First-principles data

compound, space group, case, theory, remark, result
MgCdZn3Te5, R3m, -, DD-RSH-CAM, -, calculated band gap 2.34 eV
BaZnO2, P3121, -1.2% uniaxial strain along [0001], r2SCAN+SOC, -, "energy relative to the unstrained cell 0.681 meV/atom; uniaxial stress, positive in tension -1.084 GPa"
BSi2As, I-42d, +0.5% biaxial strain in the (100) plane, HSE06, -, calculated band gap 0.61 eV
trigonal Hg₃Zn₃Se₅Te, "P3m1, trigonal", -, HSE06, -, formation energy -0.52 eV/atom
tetragonal AgIn₂PSe₂, "I4̄m2, tetragonal", under biaxial strain of +1% in the (001) plane, GGA-PBEsol, without LO-TO splitting, highest zone-center phonon 305 cm-1
hexagonal Ta₃C₂As, "P6₃/mmc, hexagonal", -, HSE06, -, volume 12.9 Å³/atom
triclinic ordered In₀.₅Ga₀.₅SbO₄, "P1̄, triclinic", -, HSE12s, -, bulk modulus 215 GPa
hexagonal Zr₃RhPd₂Al₃, "P6̄2m, hexagonal", -, r²SCAN, -, density of states within about 0.2 eV of the Fermi level 0.578 states/eV per atom
orthorhombic Ta₂CN, "Cmc2₁, orthorhombic", -, HSE06, -, density of states within about 0.2 eV of the Fermi level 0.419 states/eV per atom
monoclinic K₂MgZnSTe₂, "Cm, monoclinic", -, GGA-PBEsol, -, volume 30.0 Å³/atom
hexagonal YNiZn₄, "P6̄m2, hexagonal", -, MACE-MPA-0 (machine-learned potential), -, elastic constant C44 55.84 GPa; Poisson's ratio (Hill average) 0.261; longitudinal speed of sound in a polycrystal 4.765 km/s; transverse speed of sound in a polycrystal 2.709 km/s; elastic Debye temperature 355.8 K
orthorhombic MoCo₂, "Cmcm, orthorhombic", pressure: 15 GPa, MACE-MPA-0 (machine-learned potential), -, lowest optical phonon at the zone centre (negative if imaginary) 109.2 cm⁻¹